We ran HSE06 + a hydrogenic model with r2SCAN's band mass on a hafnium substitutional on indium in In₃AlAs₄ (indium aluminum arsenide) (P4̄3m) (ordered alloy) (remark: spin-orbit coupling matters here, and is left out; less sure for a partly filled d or f shell; this method missed its lab check) and found that its charge-state transition level (+/0) referenced to the VBM is 1.04 eV and its charge-state transition level (+/0) under the CBM is 0.00 eV. We ran ωB97X-D3(BJ) on gaseous MoHF5⁻ (doublet, anion of: pentafluorohydridomolybdenum) and found that its ∠(F–Mo–H)_max is 157 deg. When HfCl4 adsorbed on a full inhibitor layer of (dimethylamino)dimethyl(octyl)silane (bound by SiMe2(nOct)(NMe2) → SiC11H26N* + CH3*; 1.3 per nm²) on bare W(110) (1.48 nm² cell) is calculated with transition-state theory on rev-vdW-DF2//r2SCAN+rVV10 (remark: not checked against measurements; it binds more strongly between the inhibitors; rates may be too high at low temperature; with estimated vibrations), the Ea(molecular desorption, 250 °C) in the Arrhenius rate law is 0.36 eV, the log10(k_des/s⁻¹) for molecular desorption at 150 °C is 12.1 and the log10(k_des/s⁻¹) for molecular desorption at 250 °C is 13.0. When an O atom (neighbours Ga at 1.81 Å (which has 3 O), In at 2.15 Å (5 O), In at 2.18 Å (5 O); 2.79 Å from the defect) at an O vacancy (charge +1; the missing O was bonded to 2 Ga and 2 Zn; nearest metals Ga at 1.7 Å, Ga at 1.9 Å, Zn at 2.5 Å, Zn at 3.3 Å and Zn at 3.7 Å) in amorphous InGaZnO4 of low density (5.24 g/cm³) is calculated with r²SCAN (remark: not checked against measurements; a learned potential made the glass; this form is never the stable one in HSE06), the ¹⁷O isotropic hfcc is -47.9 MHz, the oxygen-17 principal hyperfine parameter A of smallest magnitude is -36.5 MHz, the intermediate-magnitude ¹⁷O A-tensor principal component is -37.0 MHz and the ¹⁷O hyperfine principal value (largest in magnitude) is -70.0 MHz. When an isolated pair of neutral Nb and Os atoms (lowest electronic state found, relative to the separate atoms) is calculated with scalar-relativistic LDA (remark: not checked against measurements), the interaction potential at an internuclear distance of 0.8 Å is 629.4 eV, the interaction potential at an internuclear distance of 0.9 Å is 370.1 eV and the interaction potential at an internuclear distance of 1 Å is 218.3 eV. We ran CCSD(T)//ωB97X-D3(BJ) on the F-loss channel forming MoFCl⁻ in DEA to gaseous MoF₂Cl (remark: not checked against measurements) and found that its thermochemical threshold Eth(0 K) is 3.35 eV. We ran r²SCAN on Al diffusion along the coincidence interface of Cu(111) with N-terminated WC-type TaN(0001) (4:3 supercell match, relative rotation 30°, with the strain (-0.6% and -0.6%) applied to TaN) (remark: this method missed its lab check; an idealized interface) and found that its energy barrier for migration along [1̄01] of the pair formed by Al on a Cu site and a Cu vacancy is 0.82 eV and its energy barrier for migration along [12̄1] of the pair formed by Al on a Cu site and a Cu vacancy is 0.82 eV. We ran rev-vdW-DF2 with HSE06 band edges on boron in an interstitial position in beta-silicon carbide (using elemental reference phases for the atomic chemical potentials) (remark: a lower state may be missing; an unsure finite-size correction; not checked against measurements) and found that its formation energy (EF = Eg/2) is 4.41 eV and its most stable charge state with the Fermi level at midgap is 3 e.